Calculations on CeClH2O2 in No. 11 with r2SCAN+U shifted to the HSE06 gap yield a refractive index at 589 nm for light polarized almost perpendicular to the bc plane of 1.75, a refractive index along the b axis at 589 nm of 1.78 and a refractive index n for 589 nm light polarised at 6° to the c axis of 1.79.

With r2SCAN meta-GGA, we obtain for the 193Ir Mössbauer effect in AgIrTi4 in No. 123 an Ir quadrupole splitting of -1.02 mm/s, an EFG tensor eigenvalue Vzz for Ir of -6.62 ×10²¹ V/m² and an asymmetry parameter of the electric field gradient at Ir of 0.00.

With HSE06+SOC, we obtain for free holes in BaF4 in No. 11 an absolute Seebeck coefficient S(T = 600 K) at doping level N = 1e+18 cm⁻³ of 831 μV/K, an absolute Seebeck coefficient S(T = 600 K) at doping level N = 1e+19 cm⁻³ of 633 μV/K, an absolute Seebeck coefficient S(T = 600 K) at doping level N = 1e+20 cm⁻³ of 434 μV/K and an absolute Seebeck coefficient S(T = 600 K) at doping level N = 1e+21 cm⁻³ of 235 μV/K.

With r2SCAN meta-GGA, we obtain for the random-alloy phase of SrAs0.5Ru1.5O6 in No. 162 a net spin magnetic moment per atom of 0.00 Bohr magnetons per atom and a relative volume of mixing ΔV_mix/V_Vegard of 0.2 %.

With GW (G0W0@r2SCAN), we obtain for Ti2Ni2GaSb in I-42d a theoretical minimum direct band gap of 0.70 eV, a theoretical Eg (with SOC) of 0.69 eV and a theoretical spin-orbit-corrected direct band-gap energy of 0.69 eV.

With r2SCAN meta-GGA, we obtain for Ir2MoTa in No. 123 a size of the Mo NMR quadrupolar coupling CQ of 1.22 MHz, a position of the highest-frequency peak in the molybdenum NQR spectrum of 0.365 MHz, an EFG tensor eigenvalue Vzz for Ir of 1.61 ×10²¹ V/m², an asymmetry parameter of the electric field gradient at Ir of 0.81, a size of the Ir NMR quadrupolar coupling CQ of 31.7 MHz and a position of the highest-frequency peak in the iridium NQR spectrum of 17.5 MHz.

With r2SCAN+SOC, we obtain for VPd6Ag in P4/mmm a magnetocrystalline anisotropy K of 0.052 MJ/m³ and a magnetic anisotropy ΔE of 0.039 meV per magnetic atom.

Calculations on CCo2La2Zn2 in No. 12 with r2SCAN meta-GGA (remark: The state that began with all its spins parallel has lost its moments, and lies 21 meV per spin above this order in r2SCAN, which is far less than parallel spins do in the model. So its spins don't follow the model, and none of these values can be relied on) yield a θCW of -322 K.

Calculations on AuGeSr in No. 187 with r2SCAN meta-GGA yield an EFG tensor eigenvalue Vzz for Au of 37.5 ×10²¹ V/m² and an asymmetry parameter of the electric field gradient at Au of 0.00.

Calculations on Vac_{Nb} in Ba2GaNbO6 in No. 225 with HSE06 hybrid DFT yield a transition level ε(2+/3+) measured from the VBM of 1.34 eV and a transition level ε(2+/3+) measured down from the CBM of 3.47 eV.

With r2SCAN+SOC, we obtain for free holes in ordered Bi2Se1.5S1.5 in No. 26 (remark: The undoped crystal's own electrons and holes change the coefficient by 10 μV/K or more up to 10¹⁹ per cm³ at 900 K, and the second set's often at heavier doping and lower temperature too. Those values hang on the gap, and on giving electrons and holes the same relaxation time. r2SCAN usually makes a gap too narrow. HSE06 gives these bands a gap of 1.11 eV) a (S²σ/τ)_max at T = 600 K of 13 ×10¹⁰ W/(m K² s) and a (S²σ/τ)_max at T = 900 K of 24 ×10¹⁰ W/(m K² s).

With HSE06+SOC, we obtain for electrons as charge carriers in spinel zinc aluminum selenide a largest ratio of power factor to scattering time at room temperature with a thermopower of at least 100 μV/K in magnitude of 8.7 ×10¹⁰ W/(m K² s).

Calculations on electrons as charge carriers in Bi4In2S9 in No. 165 with r2SCAN+SOC (remark: The undoped crystal's own electrons and holes change the coefficient by 10 μV/K or more up to 10¹⁹ per cm³ at 900 K, and the second set's often at heavier doping and lower temperature too. Those values hang on the gap, and on giving electrons and holes the same relaxation time. r2SCAN usually makes a gap too narrow. HSE06 gives these bands a gap of 0.86 eV) yield a (S²σ/τ)_max at room temperature of 5.3 ×10¹⁰ W/(m K² s), a (S²σ/τ)_max at T = 600 K of 11 ×10¹⁰ W/(m K² s) and a (S²σ/τ)_max at T = 900 K of 16 ×10¹⁰ W/(m K² s).

With r2SCAN+SOC, we obtain for Co9LaZr2 in No. 166 a m_orb(La) for M ∥ c of -0.023 Bohr magnetons, a m_orb(Zr) for M ∥ c of -0.027 Bohr magnetons, an orbital moment μL of La for spins parallel to the a axis of -0.019 Bohr magnetons and an orbital moment μL of Zr for spins parallel to the a axis of -0.027 Bohr magnetons.

With r2SCAN+rVV10, we obtain for Ba4NPt in No. 12 a density of states at the Fermi level of 0.48 per eV per atom.

With r2SCAN+rVV10 with HSE06 band edges, we obtain for F-43m BP(110) on R-3m Bi2Te3(0001) a VBO (BP − Bi2Te3) of -0.25 eV and a CBO (BP − Bi2Te3) of 1.62 eV.